Calculations on silicon on the copper site in CuAl2 (I4/mcm) (θ phase, 96-atom host supercell) with DFT (r2SCAN) (remark: the lone Si has another site of nearly the same energy) yield an intermediate principal value of the double-force tensor of 2.2 eV and a largest principal component of the elastic dipole tensor P of 4.8 eV.